DFT results

Calculations on the reaction MoH(EtCp)* → Mo(EtCp)* + H* on Mo(110) with RPBE//rev-vdW-DF2 (remark: the top lies below the separated reactants or products) yield a forward activation barrier from the adsorbed reactant of -0.21 eV.

With harmonic transition-state theory on optB88-vdW//rev-vdW-DF2, we obtain for the reaction SiFCH3* → SiCH3* + F* on Si-terminated tetragonal MoSi2(112) (remark: the same calculation in rev-vdW-DF2 missed its lab check on barriers; the surface itself rearranges; a lower minimum than the products' lies just after the saddle) a log10 of the reverse rate coefficient in s⁻¹ per surface site at 300 °C, for unit coverages of the reacting species of 4.4.